Calculated properties

Compound  Case  Method  Remark  Energy change on moving Y from the middle of the film to this layer (negative if favorable) [eV per Y]
a free-standing (001) film of 6 cation layers cut from antipolar orthorhombic (Pbca) Hf0.5Zr0.5O2  indexed on a 10.0 × 5.2 × 5.1 Å cell, Hf and Zr in alternate planes, bare, doped with 2 Y for Hf and 1 O vacancy per 53 Å² cell, dopants in the second cation layer  PBEsol on r²SCAN+rVV10 geometries  the same calculation in r2SCAN+rVV10 missed its lab check; includes a lasting rearrangement of the host; includes a rearrangement of a face with the dopants in the middle  -0.542
free-standing (100) slab of polar orthorhombic (Pca21) ZrO2 with 6 cation layers  P ∥ c, bare 1×2 slab cell, 1 Y-for-Zr substitution(s) and 1 H interstitial(s) per 51 Å², dopants in the top cation layer  one-shot HSE06 on r²SCAN+rVV10 orbitals and geometries  the same calculation in r2SCAN+rVV10 missed its lab check; the doped film is only metastable; the doped film is only metastable with the dopants in the middle  -1.607
a free-standing (0001) film of 7 cation layers cut from wurtzite (P63mc) GaN  2×2 cell, with 3 × (OH⁻ added on the positive face and H⁺ added on the negative face), doped with 1 Y for Ga per 35 Å² cell, dopants in the outermost cation layer at the polarization's positive face  PBEsol on r²SCAN+rVV10 geometries  the same calculation in r2SCAN+rVV10 missed its lab check  -3.336